Calculated properties

Formula; Symmetry; Functional; Shear modulus μ [GPa]; Young's modulus E [GPa]; measured
Ca₄O₆Pd; R3̄c, no. 167; r2SCAN meta-GGA; 61; 156; -
In₄K₂O₇; P3̄1m, no. 162; r2SCAN meta-GGA; 40; 105; -
Fe₂Ge₂La; I4/mmm, no. 139; r2SCAN meta-GGA; 46; 120; -
SrYF5; C2/c; r2SCAN+rVV10; 36; 94; -
GeMg₂O₄; Fd3̄m, no. 227; r2SCAN+U; 109; 271; shear modulus 110 GPa (spinel, single crystal, 298 K)
GaNiSn; I4/mmm, no. 139; r2SCAN meta-GGA; 53; 136; -
MgMo2O4; I-4m2; r2SCAN meta-GGA; 67; 177; -
N₄Sc₂Zr₃; C2/m, no. 12; r2SCAN meta-GGA; 131; 322; -